Task: estimate the HSE06 hybrid DFT result for the (1 1 0) facet of NaCl-type caesium fluoride (4.3 Å thick layer).
Answer: calculated E_g^dir 5.783 eV